According to r2SCAN+rVV10, Na2BaBr4 in Cmcm has an electron effective mass of 0.68 mₑ.
According to r2SCAN meta-GGA, Li6RbSbO6 in #166 has an electron effective mass of 0.51 mₑ.
At the r2SCAN meta-GGA level, Sr2IrTaO6 in Fm-3m shows an electron effective mass of 0.47 mₑ.
According to r2SCAN+rVV10, C13H24OS2 in #4 has an electron effective mass of 3.20 mₑ.
At the r2SCAN meta-GGA level, the lithium magnesium tin sulfide Li2MgSnS4 in #82 shows an electron effective mass of 0.51 mₑ.
According to r2SCAN+rVV10, C13H11BF2N2O in #2 has an electron effective mass of 22.00 mₑ.
At the r2SCAN+U level, SnVO5P in #2 shows an electron effective mass of 10.00 mₑ.
At the r2SCAN+rVV10 level, As2TeSe2 in #160 shows an electron effective mass of 0.15 mₑ.
At the r2SCAN+rVV10 level, SbF5 in #15 shows an electron effective mass of 0.84 mₑ.
At the r2SCAN meta-GGA level, Li2CaOsO6 in P21/c shows an electron effective mass of 0.75 mₑ.
At the r2SCAN meta-GGA level, ZnRuTaO6 in P42nm shows an electron effective mass of 1.90 mₑ.
According to r2SCAN+rVV10, TcBr3Cl in #9 has an electron effective mass of 9.10 mₑ.